Crystal	Space group	Case	Functional	Remark	Result
As dangling bond (back-bonded to two Ga and one In) with added Cl near the Al2O3/In0.5Ga0.5As(110) interface	-	0.6 Å into the In0.5Ga0.5As from interface 1, the upper (110) face of In0.5Ga0.5As against Al2O3	HISS	one site in one model; the defect moves or rebonds away from this site; the site was built around H, so may be tight; a lower structure may be missing; the passivant doesn't stay bonded at the defect; its depth differs with its charge; not checked against measurements	Eb(Cl) at constant q = -1 (vs. free Cl atom, Eb > 0 means bound) 2.26 eV; Eb vs. free Cl atom (EF = Ev + Eg/2 in In0.5Ga0.5As, > 0 if bound) 2.26 eV; chlorine binding energy referenced to the isolated atom in the n-type limit (Fermi energy at the CBM of In0.5Ga0.5As, positive if favorable) 2.62 eV
diamond (C)	-	Pd(C), net spin 2 μB at charge 0 and 3 μB at charge -1	DD-r2SCAN	the spin is unsure	E(-1/0) - E_VBM 3.57 eV; E_CBM - E(-1/0) 2.01 eV
SiH3Cl(ads) → SiH2Cl(ads) + H(ads) on Si-terminated CoSi2(111), PF3-precovered at 1.8 nm⁻²	-	1.12 nm² cell	harmonic transition-state theory on optB88-vdW//rev-vdW-DF2	the same calculation in rev-vdW-DF2 missed its lab check on clean surfaces' barriers; any barrier to entering the layer is left out; the saddle is mainly another motion than the bond's breaking; DFT didn't follow the whole path	log10 γ (reaction probability per gas-phase collision with the surface, no blocking by the layer, 300 °C) -3.9
bare Cu(111) surface	-	O atom (bonded to C, and to Cu of the surface; accepting an H bond from O) of intact adsorbed 2,2,6,6-tetramethyl-3,5-heptanedione (enol), coverage 0.67 per nm²	RPBE ΔSCF on r2SCAN+rVV10 geometries	its lab check passed, but had no case like this	O 1s BE (vs. EF, one-point calibration to experiment) 531.25 eV
gas-phase proton-transfer reaction Ru(NH2)2F3 + NH3 → Ru(NH2)3F2 + HF	-	-	PW6B95-D3(BJ)//ωB97X-D3(BJ)	the same calculation in ωB97M-V missed its lab check on activation energies	activation enthalpy at 298 K relative to the separated reactants on the doublet surface 7.0 kJ/mol
cubic Ir	Fm-3m, cubic	Os diffusion via vacancies, on Ir's site, paired with a vacancy of Ir	optB86b-vdW on r2SCAN geometries	the same calculation in r2SCAN missed its lab check on differences between solutes	diffusion activation energy at the equilibrium vacancy concentration 4.88 eV; diffusion activation energy at constant vacancy concentration 3.13 eV
wurtzite ZnO(0001) surface bearing 5.6 bridging OH groups per nm²	-	etch step *Zn + *OH + HF(g) + H2O(g) → *Zn-F + H2O(g) + H2O(g) (HF turning OH into H2O, with H2O as the proton's relay), 1.08 nm² cell	HSE06-D3(BJ)//r2SCAN+rVV10	not checked against measurements; a better way to the gas may need less; other bonds change too; the polar slab has an unscreened field	ΔE for desorbing both volatile reaction products 2.52 eV
Ga2O3 in the amorphous phase	-	Ga atom (bonded to 5 O; 4.00 Å from the defect) at an O vacancy with one H 2.1 Å away (charge -1; as H on metal; the missing O was bonded to 3 Ga; the metals nearest to the vacant site are Ga at 1.4 Å, Ga at 1.6 Å, Ga at 2.2 Å, Ga at 3.2 Å and Ga at 3.6 Å)	LAK on r2SCAN geometries	such values missed their lab check; a learned potential made the glass; metals trap two of the electrons	nuclear quadrupole coupling constant C_Q of ⁷¹Ga -18.4 MHz